First-principles data

We ran r²SCAN on orthorhombic VRu6Ir2 in Cmcm and found that its mass density is 14.15 g/cm³, its signed distance to the hull of all other phases (positive above) is 39 meV atom⁻¹, its cohesive energy is 6.45 eV/atom and its N(EF) is 0.75 per eV per atom.

We ran r²SCAN on tetragonal Ni5AlSi(101) in P4/mmm and found that its surface energy γ is 2.2 J/m2.